{"formula": "NH2/Ru(0001) (methylcyclopentadienyl precoverage 1.9 nm⁻²)", "case": "slab cell with a surface area of 1.59 nm²", "xc": "optB88-vdW//rev-vdW-DF2", "remark": "the same calculation in rev-vdW-DF2 missed its lab check on clean surfaces; the clean surface's cell may differ in width", "change in adsorption energy from the clean surface (positive if weaker) [eV]": 0.17}
{"formula": "CHOH(ads) on N(CH3)2-precovered Mo(110) with a N(CH3)2 areal density of 4.5 × 10^14 cm⁻²", "case": "slab cell with a surface area of 1.12 nm²", "xc": "RPBE//rev-vdW-DF2", "remark": "the same calculation in rev-vdW-DF2 missed its lab check on clean surfaces; an adsorbed state may be short-lived", "change in adsorption energy from the clean surface (positive if weaker) [eV]": 0.54}